compound & space group & case & functional & remark & result \\
\hline
Be$_{17}$Hf$_{2}$ & R$\bar{3}$m & r2SCAN-optimized geometry & LAK & - & ρλ along the a axis at constant λ 18.2 ×10⁻¹⁶ Ω m²; ρ₀λ product along c (constant mean free path approximation) 18.3 ×10⁻¹⁶ Ω m²; ρλ product (constant mean free path, from the direction-averaged conductivity) 18.2 ×10⁻¹⁶ Ω m² \\
AlNi & Pm$\bar{3}$m & 0.2 at% Al above stoichiometry & RPBE + dilute-defect thermodynamics & the same calculation in r2SCAN missed its lab check on diffusion in compounds & E$_{a}$,eff(V_Al, 300 °C), formation plus migration 3.46 eV; E$_{a}$,eff(V_Ni, 300 °C), formation plus migration 2.42 eV; Q$_{eff}$ (300 °C, Al antisite-vacancy pair, formation + migration) 2.78 eV; Q$_{eff}$ (300 °C, Ni antisite-vacancy pair, formation + migration) 5.27 eV; Arrhenius activation energy of diffusion by Ni interstitials at 300 °C, including defect formation and migration 4.41 eV \\
H-occupied O vacancy in amorphous In-Ga oxide with In:Ga = 2:1 & - & mean of 3 sites with 2 In + 2 Ga neighbors, E$_{F}$ = E$_{CBM}$, relative to ½O$_{2}$ and ½H$_{2}$ & DFT-HSE06 & a learned potential made the glass; not checked against measurements & energy of formation for charge state +1 3.25 eV \\
amorphous In-Ga-Zn-O (In:Ga:Zn = 1:1:2) & - & 90 O atoms, defect-free quenched configuration #2 & DFT-r2SCAN & not checked against measurements; a learned potential made the glass & initial-state σ(ΔE$_{B}$) of O 1s across atoms 0.39 eV; minimum minus mean O 1s binding energy in the initial-state approximation -1.07 eV; highest O 1s binding energy shift from the atoms' average in the initial-state approximation 0.83 eV \\
free-standing (101) slab of polar orthorhombic (Pca21) HfO$_{2}$ with 8 cation layers & - & polarization axis c, -3% applied biaxial strain, 1 OH⁻ bound to the positively poled surface and as many H⁺ to the negatively poled one per 34 Å² cell & one-shot HSE06 on r2SCAN+rVV10 orbitals and geometries & this method missed its lab check; sensitive to the arrangement of H; the k-mesh can miss a band edge & IE from the bulk valence band edge (P⁺ face) 7.19 eV; ionisation energy from the bulk band edge (polarisation's negative face) 7.11 eV \\
the gas-phase ion-pair formation e⁻ + Ir(N2) → Ir⁻ + N2⁺ + e⁻ & - & - & ωB97M-V//ωB97X-D3(BJ) & not checked against measurements; unsure, as CCSD(T) disagrees & thermochemical threshold E$_{th}$(0 K) 15.37 eV \\
gaseous PtF3 & - & - & PBE0-D3(BJ) & - & dipole moment μ 2.73 D; HOMO energy (E$_{HOMO}$) -9.05 eV; theoretical HOMO-LUMO gap 3.09 eV; E$_{ZPE}$ 15.2 kJ mol⁻¹; S°(298 K) 322 J/(mol K) \\
gas-phase electron-impact dissociative ionization Cu(NH$_{2}$) + e⁻ → NH$_{2}$⁺ + Cu + 2e⁻ & - & - & r2SCAN-D4//ωB97X-D3(BJ) & not checked against measurements & thermochemical threshold E$_{th}$(0 K) 13.66 eV \\